| crystal | symmetry | case | functional | result | observed |
|---|---|---|---|---|---|
| HgCdSSe | #156 | - | DFT-r2SCAN | crystallographic density Dx 6.389 g/cm^3; average nearest-neighbor distance 2.596 Å; a 4.272 Å; unit-cell edge length c 13.94 Å; mean bond length between the Cd site and its 4 nearest neighbours 2.630 Å | - |
| Hf₂ZrSnS₈ | #1 | - | r2SCAN+D3(BJ) | crystallographic density Dx 5.023 g/cm^3; average nearest-neighbor distance 2.544 Å; a 8.643 Å; b-axis length 8.644 Å; unit-cell edge length c 9.390 Å | - |
| ordered ScTe₀.₇₅Se₀.₂₅ | #65 | Imma chemical order, 42% hetero-pairs | DFT-r2SCAN | crystallographic density Dx 5.471 g/cm^3; average nearest-neighbor distance 2.791 Å; a 8.210 Å; b-axis length 11.61 Å; unit-cell edge length c 4.087 Å | - |
| Co3Cu3Sn2 | Pmmm | - | DFT-PBEsol | crystallographic density Dx 9.761 g/cm^3; average nearest-neighbor distance 2.607 Å; a 3.763 Å; b-axis length 3.779 Å; unit-cell edge length c 7.235 Å; mean bond length between the Co site and its 12 nearest neighbours 2.629 Å | - |
| Sn₂TeO₆ | #162 | - | r2SCAN+D3(BJ) | crystallographic density Dx 6.118 g/cm^3; average nearest-neighbor distance 2.112 Å; a 5.681 Å; unit-cell edge length c 4.477 Å; mean bond length between the O site and its 3 nearest neighbours 2.132 Å | - |
| CuSn₃ | #221 | - | DFT-r2SCAN | crystallographic density Dx 7.480 g/cm^3; average nearest-neighbor distance 3.206 Å; a 4.533 Å; mean bond length between the Sn site and its 12 nearest neighbours 3.206 Å | - |
| C₁₂Cl₈N₄Se₂ | #12 | - | r2SCAN+D3(BJ) | crystallographic density Dx 2.359 g/cm^3; average nearest-neighbor distance 1.515 Å; a 8.648 Å; b-axis length 6.985 Å; unit-cell edge length c 15.23 Å; conventional unit cell angle β 100.9 deg | - |
| PbHg3Te4 | R3m | - | DFT-HSE06 | crystallographic density Dx 7.163 g/cm^3; average nearest-neighbor distance 2.875 Å; a 4.658 Å; unit-cell edge length c 48.82 Å; mean bond length between the Hg site and its 4 nearest neighbours 2.851 Å | - |
| Sr₆AlGaO₂ | #123 | P4/mmm chemical order, 33% hetero-pairs | DFT-PBEsol | crystallographic density Dx 4.123 g/cm^3; average nearest-neighbor distance 2.750 Å | - |
| Mo₃Ni₂AgAl₁₅ | #8 | - | DFT-r2SCAN | crystallographic density Dx 4.780 g/cm^3; average nearest-neighbor distance 2.641 Å; a 4.955 Å; b-axis length 8.569 Å; unit-cell edge length c 15.11 Å; conventional unit cell angle β 96.11 deg | - |
| AlGa6As7 | R3m | - | DFT-HSE06 | crystallographic density Dx 5.032 g/cm^3; average nearest-neighbor distance 2.457 Å; a 4.014 Å; unit-cell edge length c 68.80 Å; mean bond length between the Al site and its 4 nearest neighbours 2.456 Å | - |
| PtGeO₂ | #129 | - | r2SCAN+rVV10 | crystallographic density Dx 10.02 g/cm^3; average nearest-neighbor distance 2.030 Å; a 3.423 Å; unit-cell edge length c 8.482 Å; mean bond length between the Pt site and its 4 nearest neighbours 2.217 Å | - |
| La₄Ge₂SSe | #65 | - | DFT-r2SCAN | crystallographic density Dx 5.817 g/cm^3; average nearest-neighbor distance 3.051 Å | - |
| La₄In₅Te₁₃ | #55 | - | DFT-r2SCAN | crystallographic density Dx 6.234 g/cm^3; average nearest-neighbor distance 2.979 Å; a 13.68 Å; b-axis length 24.48 Å; unit-cell edge length c 4.436 Å; average first-shell bond length around the Te site 3.145 Å | - |
| Ge2Zn2S3Te | Cm | - | DFT-PBEsol | crystallographic density Dx 5.049 g/cm^3; average nearest-neighbor distance 2.419 Å; a 13.50 Å; b-axis length 3.820 Å; unit-cell edge length c 6.530 Å; conventional unit cell angle β 102.6 deg | - |
| rhodium aluminide | #198 | - | DFT-r2SCAN | crystallographic density Dx 7.854 g/cm^3; average nearest-neighbor distance 2.503 Å; a 4.789 Å; mean bond length between the Rh site and its 7 nearest neighbours 2.566 Å | RhAl (Pm-3m): density = 8.1 g/cm³ (X-ray) |